TiWMoAl9 [Fmm2], Zn_{Al} center (next to 8 Al, 1 Mo, 1 Ti and 2 W), 1 out of 27 by rev-vdW-DF2 (remark: doubtful: it includes the strain energy of another functional's geometry) => substitution energy -0.1 eV
SiGe4C3 [I-42m] by r2SCAN => atomic volume 14 Å3/atom
In5Ga2P4As3 [Cm], neutral V_{As} center (site 3 of 3), 42-atom supercell by HSE06 => calculated width of the largest electronic gap close to EF 0.241 eV, calculated occupied-unoccupied gap 0.000 eV
Sc4HfAl2 [R-3m], (10-11) surface, 12.3 Å film by SOGGA => work function Φ 3.3 eV
La2Zn5Sn [P21/m], neutral Zn-on-Sn antisite, 32-atom cell, from the pure elements by MACE-MPA-0 (machine-learned potential) => E_f 1.1 eV
Zr4Zn6Al3Sn3 [Fmmm] by r2SCAN => D_calc 6.940 g/cm3, avg. NN distance rNN 2.884 Å, lattice constant a 8.297 Å, b 8.320 Å, unit cell dimension c 16.56 Å, average distance from Al to its 12 nearest neighbors 2.903 Å
MnNi2Zn [P4/mmm], neutral Ni-on-Mn antisite, 32-atom cell, from the pure elements by PET-OMat-S (machine-learned potential) (remark: doubtful: it relaxed to a cell whose proportions differ from the given one's by over 8%) => E_f 0.3 eV
La3Al2Sn2 [Immm], (100) slab, 4.4 Å thick by r2SCAN => surface energy per unit area 1.0 J/m^2
Nb4VIr5 [P4/mmm], (101) slab, 11.2 Å thick by PET-MAD-S 1.6 (machine-learned potential) => surface energy per unit area 3.0 J/m^2
Ca2Au3Bi [P6/mmm] by PET-OMAD-S (machine-learned potential) => c44 20.94 GPa, ν (Hill average) 0.352
WTi2SnS8 [C2/m], neutral W_{i} center, 36-atom supercell by PBEsol => mean density of states in a window of roughly ±0.4 eV centred on EF 0.348 states/eV per atom
Ca2BiSbO6 [R-3] by r2SCAN => heat of formation -2.2 eV per atom
hexagonal LiO, Ge_{O} center, 1 out of 16 by LDA (remark: doubtful: it includes the strain energy of another functional's geometry) => substitution energy -1.1 eV
Sr8Ca [I4/mmm] by PBEsol => heat of formation 0.0 eV per atom
BaGa4 [I4/mmm] by PBEsol => mean density of states in a window of roughly ±0.2 eV centred on EF 0.269 states/eV per atom
BaPd4Bi2 [P42/mnm], Pb substituting for Bi, 1 in 8 by rMS-RPBEl => mean density of states in a window of roughly ±0.4 eV centred on EF 0.563 states/eV per atom
PdNi3N [Cm], neutral V_{N} center (4-fold site), 30 atoms per supercell, pure elements as reference by optPBE-vdW (remark: doubtful: it includes the strain energy of another functional's geometry) => E_f -0.2 eV
CoSn4 [I4_1/acd], (110) slab, 8.7 Å thick by HSE12 (remark: doubtful: it includes the strain energy of another functional's geometry) => surface energy per unit area 0.7 J/m^2
Mg2Y3In [P-3m1], (11-20) slab, 10.6 Å thick by SOGGA => mean density of states in a window of roughly ±0.2 eV centred on EF 1.141 states/eV per atom
Na2MnZrSe4 [P2/m], neutral V_{Na} center (site 1 of 2), 32 atoms per supercell, pure elements as reference by PBEsol (remark: not the ground state) => E_f 1.6 eV
Ag4Al5 [P-1] by HSEsol => mean density of states in a window of roughly ±0.2 eV centred on EF 0.256 states/eV per atom
TiMnAl2 [P4/mmm], Re_{Mn} center, 1 out of 8 by r2SCAN (remark: doubtful) => substitution energy 0.2 eV
Fe2Mo [P6_3/mmc], (10-10) slab, 12.0 Å thick by PBEsol => avg. NN distance rNN 2.386 Å, film thickness measured between the outermost atomic centers 11.00 Å, shortest interatomic distance 2.198 Å
Ti2TaMo3 [P3m1], (11-20) slab, 4.5 Å thick by HSE06 => work function Φ 4.6 eV